| formula | space group | functional | result |
|---|---|---|---|
| WVPbO6 | No. 5 | r²SCAN+U | site moments (V) 0.80 μB |
| Pu2AsI2 | No. 164 | r²SCAN+rVV10 | site moments (Pu) 5.01 μB; site moments (As) -0.14 μB; site moments (I) -0.04 μB |
| CrMgLi2F6 | No. 1 | r²SCAN+U | site moments (Cr) 3.12 μB |
| CeRb3F6 | No. 14 | r²SCAN+U | site moments (Ce) 0.93 μB |